Calculated properties

trigonal RuSrTeO6 in P312, under 20 GPa pressure; r2SCAN+SOC; magnetic moment: 0.2 μB per atom
MoVSe4 in P-6m2; vdW-DF-C09; magnetic moment: 0.1 μB per atom
MgFePt2 in P4/mmm, +1% biaxial strain in the (001) plane; rVV10; magnetic moment: 0.9 μB per atom
rhombohedral MnMgC2O6 in R-3; PBEsol; magnetic moment: 0.5 μB per atom
CsCl-type VFe, (001)-plane biaxial strain: -3%; r2SCAN (remark: doubtful); magnetic moment: 0.4 μB per atom; vs lab value: unstrained VFe (CuZn type, Pm-3m): saturation moment per atom 0.49 μB (0 K, ordered state)
tetragonal FeMn2Ti3 in P4/mmm; PBEsol+SOC; magnetic moment: 0.2 μB per atom
tetragonal In2CoSc3 in P4/mmm, (110) in-plane biaxial strain of +2.4%, no out-of-plane cell relaxation; HSE06; magnetic moment: 0.1 μB per atom
Ru3Mo3N4 in P4mm; HSE06; magnetic moment: 0.2 μB per atom